{"compound": "gas-phase DI channel e⁻ + CClBr3 → 2e⁻ + CBr3⁺ + Cl", "method": "r²SCAN-D4//ωB97X-D3(BJ)", "minimum energy thermochemically required for the reaction at 0 K [eV]": 10.51}
{"compound": "a-TiO2 slab with 4.1 surface OH per nm²", "system": "reaction OH* + BuSH → SBu* + H2O (BuSH = butanethiol), 1.46 nm² cell", "method": "ωB97M-V//r²SCAN+rVV10", "remark": "r2SCAN+rVV10 missed its lab check on barriers; one patch of a glass that a learned potential made", "activation barrier from the adsorbed state [eV]": 0.50, "apparent activation energy relative to the separated reactants [eV]": -0.62}
{"compound": "H2O adsorbed on Cu(100), with half a layer of Cl in fourfold hollows (c(2×2))", "system": "coverage 0.99 per nm², intact", "method": "r²SCAN+rVV10", "net Bader charge of the adsorbate [e]": 0.00, "Φ(with adsorbate) − Φ(without adsorbate) [eV]": 0.06}
{"compound": "non-crystalline Ga2O3", "system": "Ga atom (bonded to 4 O; 3.69 Å from the defect) (the higher in coupling of 2 such) at an O vacancy holding two H (charge +2; as one H on metal and a hydroxyl; the missing O was bonded to 4 Ga; nearest metals Ga at 1.8 Å, Ga at 2.1 Å, Ga at 2.2 Å, Ga at 2.4 Å and Ga at 3.3 Å)", "method": "HSE06 on r²SCAN geometries", "remark": "such values missed their lab check; a learned potential made the glass", "⁷¹Ga quadrupole coupling constant (C_Q) [MHz]": -13.2}
{"compound": "clean RuAl(110) surface", "system": "surface Ru atom (bonded to H, 6 Al and 4 Ru; level with the adsorbate-free surface's top heavy atom; one of 2 alike) beside intact adsorbed Ti(NMe2)4, coverage 1.00 per nm²", "method": "r²SCAN ΔSCF on r²SCAN+rVV10 geometries", "remark": "its lab check passed, but had no case like this; its calibration, in a metal, may not carry over", "Ru 3d5/2 core-level binding energy (CLBE, Fermi-level reference, aligned to one measured peak) [eV]": 278.52}
{"compound": "CuAu-ordered AlGaAs2", "space_group": "P-4m2", "system": "Gd_Al center, an ordered alloy, with the pure elements as reservoirs", "method": "r²SCAN with HSE06 band edges", "remark": "the guest's 4f shell is frozen; not checked against measurements", "energy of defect formation with the Fermi level at the gap centre [eV]": -0.01, "q minimizing the formation energy E_f(q) at EF = Eg/2 above the VBM [e]": 0.00}
{"compound": "otherwise hydrogen-saturated 2×1 silicon (001) surface", "system": "band of the Si-Cl stretch of Cl bonded to Si (mixed with the motion of the slab's own bonds; one mode per cell) at the reacting site before the step Cl* + H* → HCl(g) (with both atoms from the first of two neighbouring top atoms that aren't dimerised (SiH-Cl and GeH-H); each site atom also has an outer H), 2.4 nm² cell", "method": "DFT (PBEsol)", "mean length of the bonds involved in the stretch [Å]": 2.079}
{"compound": "gas-phase reaction SiH3I → SiH3 + I", "method": "PBE0-D3(BJ)", "bond dissociation enthalpy, ΔH_298 [kJ mol⁻¹]": 301.0, "reaction entropy change at 298 K, 1 bar [J/(mol K)]": 127}
{"compound": "interstitial O2 molecule in a-InGaZnO of composition In:Ga:Zn = 4:2:3", "system": "Fermi level at the conduction band minimum, against O2 gas", "method": "DD-PBE0", "remark": "a learned potential made the glass; not checked against measurements, and a related check on crystals missed; without dispersion", "std. dev. of E_form over sites bordering voids at charge -1 [eV]": 0.49, "std. dev. of E_form over sites bordering voids at charge -2 [eV]": 0.72, "std. dev. of E_form over sites bordering voids at charge 0 [eV]": 0.39}
{"compound": "amorphous HfO2 with 6.7 OH per nm²", "system": "reaction O-H* + Ru(EtCp)2 → O-Ru(EtCp)* + EtCpH (Ru(EtCp)2 = bis(ethylcyclopentadienyl)ruthenium) at a full inhibitor layer of 3-hexyne (bound by hexyne + H* → C6H11*; 2.5 per nm²), 1.19 nm² cell", "method": "HSE06-D3(BJ)//r²SCAN+rVV10", "remark": "not checked against measurements; from a constrained structure, not a true saddle; one patch of a glass that a learned potential made", "apparent activation energy relative to the separated reactants [eV]": 2.20, "activation barrier from the adsorbed state [eV]": 2.95, "transition-state energy difference between the inhibited and uninhibited surfaces (inhibited − uninhibited, each at its best site) [eV]": 1.47}
{"compound": "amorphous indium gallium zinc oxide with an atomic ratio of In:Ga:Zn = 4:1:1", "system": "O atom (bonded to 2 In, 1 Ga and 1 Zn; 2.67 Å from the defect) at an O vacancy holding two H (charge +2; as one H on metal and a hydroxyl; the missing O was bonded to 2 In, 1 Ga and 1 Zn; nearest metals In at 1.6 Å, Ga at 2.4 Å, In at 2.5 Å, Zn at 2.8 Å and In at 3.7 Å)", "method": "LAK on r²SCAN geometries", "remark": "such values missed their lab check; a learned potential made the glass", "C_Q(¹⁷O) [MHz]": 2.61}
{"compound": "cobalt disilicide", "system": "A-type step on the (111) surface, fluorite structure, unreconstructed, terrace ending in a whole Si-Co-Si layer, one layer high, from the vicinal (335) surface with terraces 11.9 Å wide, third lowest-energy edge termination in PBEsol at midway chemical potentials, whose least coordinated atom is Co with 4 neighbours, with 1 fewer Si atom per period than the crystal and its terraces would have, mean over the Si atoms with 9 neighbours within 2.76 Å", "method": "DFT (PBEsol)", "outward relaxation perpendicular to the vicinal surface relative to the bulk-terminated position [Å]": -0.07, "mean signed deviation of bond lengths from their bulk values [%]": -1.3}
{"compound": "near-interface Si DB (three Si back bonds) with extra F in SiO2/Si(001)", "system": "0.8 Å into the Si from interface 2", "method": "HISS", "remark": "one site in one model; the site was built around H, so may be tight; a lower structure may be missing; not checked against measurements", "energy gain on capture of a free F atom (positive if bound) without change of the charge state 0 [eV]": 5.66, "F detachment energy to a free atom (electron chemical potential at the Si valence band top, positive if bound) [eV]": 5.66, "fluorine binding energy referenced to the free atom for a Fermi level in the middle of the silicon band gap (positive when bound) [eV]": 5.66, "dissociation energy to release a free F atom with the Fermi level at the CBM of Si (positive if bound) [eV]": 5.41}
{"compound": "the reactant complex of the gas-phase oxidative addition Ni(PF3)3 + SiH2Cl2 → Ni(SiH2Cl)Cl(PF3)3", "system": "singlet", "method": "ωB97X-D3(BJ)", "scissile Si–Cl bond distance [Å]": 2.05, "Si–Cl Mayer BO (bond cleaved in the reaction)": 1.17, "d(Ni–Si) for the bond formed by the reaction [Å]": 2.30, "MBO(Ni–Si) for the bond formed during the reaction": 0.60, "d(Ni–Cl) for the bond formed by the reaction [Å]": 3.64, "MBO(Ni–Cl) for the bond formed during the reaction": 0.00}
{"compound": "monoclinic (P21/c) Hf0.5Zr0.5O2 with Be on 6.25% of the cation sites and compensating vacancies on 3.12% of the O sites", "system": "stress-free, one quasi-random Hf15Zr15Be2O62 cell", "method": "HSE06 on r²SCAN+rVV10 geometries", "remark": "not checked against measurements", "highest occupied energy level vs. that of the polar Pca2_1 polymorph, aligned on the anions [eV]": 0.01, "lowest unoccupied level relative to that of the polar Pca21 phase, aligned at the anions [eV]": -0.22}
{"compound": "one Li atom on free-standing monolayer 1H-NbS2 with one S vacancy in the upper face", "method": "RPBE on rev-vdW-DF2 geometries", "remark": "the same calculation in r2SCAN+rVV10 missed its lab check", "maximum binding energy over all sites, relative to the free atom (positive = bound) [eV]": 3.24, "transition-state energy relative to the isolated atom, for passage through the sheet [eV]": -0.18, "most favourable site energy, adatom on the perfect sheet taken as zero [eV]": 0.19, "ΔETS for passing through the sheet (ref. adatom on pristine sheet) [eV]": 3.25}
{"compound": "α-cristobalite SiO2(101) surface with 4.9 NH2 groups per nm²", "system": "reaction NH2* + BuSH → SBu* + NH3 (BuSH = butanethiol), 1.63 nm² cell", "method": "r²SCAN+rVV10", "remark": "the slab has a lower form; the surface is metastable, as it has a lower form", "dTS(H–N) of the bond formed in the reaction [Å]": 1.05, "dTS(Si–S) of the bond formed in the reaction [Å]": 3.01, "dTS(S–H) of the bond cleaved in the reaction [Å]": 2.12, "dTS(Si–N) of the bond cleaved in the reaction [Å]": 1.82, "lower bound on the magnitude of the imaginary vibrational frequency at the transition state [cm^-1]": 115, "ΔE_ZPE of the transition state with respect to the isolated reactants [eV]": 0.13}
{"compound": "amorphous Al2O3 bearing 7.2 fluorine atoms per square nanometer", "system": "reaction HfCl4 → HfCl3* + Cl*, 1.11 nm² cell", "method": "optB88-vdW//r²SCAN+rVV10", "remark": "r2SCAN+rVV10 missed its lab check on barriers; an unconfirmed saddle; one patch of a glass that a learned potential made; the slab has a lower form", "apparent activation energy relative to the separated reactants [eV]": -1.21}
{"compound": "W + Tl system (two neutral atoms in free space)", "system": "lowest electronic state found, relative to the separate atoms", "method": "scalar-relativistic r²SCAN", "remark": "not checked against measurements; lacks spin-orbit coupling, which matters here", "potential energy of interaction with the atoms 2 Å apart [eV]": 4.431, "potential energy of interaction with the atoms 2.2 Å apart [eV]": 1.048, "potential energy of interaction with the atoms 2.4 Å apart [eV]": -0.608, "potential energy of interaction with the atoms 2.6 Å apart [eV]": -1.337}
{"compound": "organosilicate glass (SiCOH) with two methyl groups to three Si (modelled as Si27C18O45H54)", "system": "one CO2 molecule, at one cell's lowest site, centred 2.52 Å from the nearest atom of the undisturbed glass, closest contact O to H 2.55 Å", "method": "rev-vdW-DF2 on r²SCAN+rVV10 geometries", "remark": "not checked against measurements; the glass is a bond-switching model", "incorporation energy E_inc (free-gas reference, negative means bound) [eV]": -0.26}
{"compound": "clean bixbyite Y2O3(111)", "system": "reaction Y* + WF6(g) → [1 W in Y's place, with 3 F adsorbed]* + YF3(g) at a top Y atom (originally bonded to 5 O), 1.94 nm² cell", "method": "RPBE//r²SCAN+rVV10", "remark": "not checked against measurements", "reaction energy for the conversion step [eV]": -4.77}
{"compound": "reaction Ru(cymene)(tmm)(g) + 14 HCOOH(g) → Ru(s) + 28 CO(g) + 24 H2(g)", "system": "cymene: p-cymene, tmm: trimethylenemethane", "method": "CCSD(T) with measured sublimation enthalpies", "enthalpy of reaction at 298 K [eV]": 20.55}
{"compound": "melt-quenched amorphous InGaZnO4 (quench rate 270 K/ps)", "system": "In atom (bonded to 5 O; to 6 O without the defect; 2.29 Å from the defect) at an O vacancy (charge 0; the missing O was bonded to 2 In and 1 Zn; nearest metals Zn at 1.7 Å, In at 1.8 Å, In at 2.3 Å, Ga at 3.2 Å and Ga at 3.2 Å)", "method": "LAK on r²SCAN geometries", "remark": "such values missed their lab check, which had only other elements; a learned potential made the glass", "indium-115 quadrupolar coupling C_Q [MHz]": 193}
{"compound": "solid In2(C7H8NO)2(Me)4 (C7H8NO has SMILES CC([O-])c1ccccn1)", "system": "molecular crystal, space group P2/c, 2 formula units per primitive cell, hypothetical packing copied from the Ga analogue", "method": "rev-vdW-DF2", "average indium–nitrogen bond length [Å]": 2.451, "average indium–oxygen bond length [Å]": 2.234, "average indium–carbon bond length [Å]": 2.184, "shortest intermolecular H···H distance [Å]": 2.24, "shortest intermolecular C···C distance [Å]": 3.38, "shortest non-bonded C...H distance between molecules [Å]": 2.88}
{"compound": "unsupported 3-cation-layer ZrO2 (111) slab cleaved from the monoclinic P21/c phase", "system": "with 4 × (O replaced by 2 F) on each face per 49 Å² cell", "method": "r²SCAN+rVV10", "remark": "not checked against measurements", "mean bond length of surface oxygen with 3 cation neighbours [Å]": 2.10, "average net atomic charge (Bader) of surface oxygen with 3 cation neighbors [e]": -1.29, "mean bond length of surface oxygen with 4 cation neighbours [Å]": 2.23, "average net atomic charge (Bader) of surface oxygen with 4 cation neighbors [e]": -1.35}
{"compound": "aqueous oxidation of the Si-Si bond of SiH3-SiH3 (a cluster model of silicon) by H2O2 with HCl", "system": "3 further explicit waters, etchant at 1 mol/L, its parts already together, one-step oxidation", "method": "PBE0-D3(BJ)/SMD//B3LYP-D4", "remark": "this method missed its lab check; the change with temperature is unreliable", "log10 k (Eyring, per bond, k in s⁻¹, 80 °C, 1 M preassociated etchant)": -6.8}
{"compound": "clean TiN(100) surface", "system": "H2 adsorbed on a full inhibitor layer of pyridine (bound by pyridine → C5H4N* + ½ H2; 4.5 per nm²), 1.78 nm² cell", "method": "optB88-vdW//r²SCAN+rVV10", "remark": "r2SCAN+rVV10 missed its lab check on layers' densities and losses", "adsorption energy for molecular (undissociated) adsorption, negative if favorable [eV]": -0.14}
{"compound": "Mn at the Σ17 (530)[001] symmetric tilt grain boundary in bcc Mo", "system": "one solute atom per 0.87 nm²", "method": "DFT (r2SCAN)", "remark": "this method missed its lab check", "solute segregation energy to the lowest-energy site from a substitutional site in bulk Mo (negative if bound) [eV]": -0.41}
{"compound": "step in which adsorbed Sc(C2H5)I2 and adsorbed H react to give adsorbed ScI2 and adsorbed C2H6 on Al/Sc-terminated Al3Sc(111)", "method": "rev-vdW-DF2", "remark": "the saddle is only one stage's, and another may be higher; DFT didn't follow the whole path", "Sc-C separation at the saddle point for the dissociating bond [Å]": 2.33, "C–H distance in the transition state, forming bond [Å]": 1.63, "absolute value of the transition-state imaginary frequency, frozen slab [cm^-1]": 837, "total net Bader charge of the adsorbed species in the TS geometry [e]": -0.67, "ΔE_ZPE‡ for the forward reaction [eV]": -0.01}
{"compound": "reaction cod* + O* → cyclo[CCH2CH2CHCHCH2CH2CH]* + OH* on Ir(111)", "system": "cod: 1,5-cyclooctadiene", "method": "r²SCAN+rVV10//rev-vdW-DF2", "remark": "the same calculation in rev-vdW-DF2 missed its lab check", "activation energy Ea (reference: reactants adsorbed separately) [eV]": 1.04}
{"compound": "an extra Au atom in amorphous Ti42Si8N50", "system": "relaxed from the largest voids, mean over sites", "method": "DFT (r2SCAN)", "remark": "a learned potential made the glass", "atoms-in-molecules (AIM) charge on Au in its relaxed site [e]": -0.72, "atoms-in-molecules (AIM) volume of Au at its stable site [Å³]": 24.2, "magnetic moment of Au at rest [μB]": 0.0, "nearest-neighbor distance of Au in the relaxed structure [Å]": 2.46}
{"compound": "O vacancy in amorphous In–Zn–O with a cation ratio In:Zn of 5:1", "system": "174-atom sample no. 4", "method": "HSE06 + transition-state theory with r²SCAN prefactors", "remark": "a learned potential made the glass; not checked against measurements; corrected for the glass's own relaxation", "activation energy of the defect diffusion coefficient, charge +2, 100–400 °C [eV]": 1.17, "log10 D0 (cm²/s), q = +2, 100–400 °C": -2.3}